Calculated properties

crystal & space group & method & incompressibility [GPa] \\
\hline
La5SnSb4 & I4/m & r²SCAN+rVV10 & 55 \\